substitutional P on the Si site at the TiC(111)/4H-SiC(0001) interface, 2D concentration of 3.05×10¹⁴ atoms per cm² | DFT (r2SCAN) (remark: the reference site may not be converged; a lone dopant may differ; an idealized interface; this method failed its lab check on Si and Ge) | energy change on moving the dopant from bulk 4H-SiC to the interface -1.71 eV